First-principles data

crystal & symmetry & system & method & result \\
\hline
S4SnZr & Imm2 & - & optPBE-vdW & V/N 25 Å^3/atom \\
Cu3Ni2Pd2 & R3m & - & PBEsol & DOS within ~0.2 eV of E_F 1.008 states/eV per atom; spin polarization near the Fermi level -42.76 %; largest single-site spin moment (m_max) 0.548 μ_B \\
Ge3S5Te & P3m1 & - & optB88-vdW & DOS within ~0.2 eV of E_F 0.252 states/eV per atom \\
MgRh4In3 & Cmmm & on the lattice of MgRh4Al3 & PBEsol & DOS within ~0.2 eV of E_F 0.160 states/eV per atom \\
AgSn2Se3 & C2/m & Immm order & MACE-MPA-0 (machine-learned potential) & V/N 25 Å^3/atom \\
A15 CoV3 & - & +2% strain applied along the [110] axis & HSE06 & strain energy per atom 4.342 meV atom⁻¹; uniaxial stress (tension positive) 5.812 GPa \\
NaHCl2 & Pnnm & +4.5% uniaxial strain along [010], other dimensions held & TASK & hole conductivity effective mass (directional harmonic mean) 2.033 m0 \\
WIrCoCu & F-43m & - & r2SCAN & average Fermi velocity 3.108 10⁵ m/s; spin polarization near the Fermi level 63.99 % \\